With GGA-PBE, we obtain for ferroelectric LiTaO$_{3}$(11-20) surface (10.4 Å thick film) a specific surface energy of 1.13 J m-2.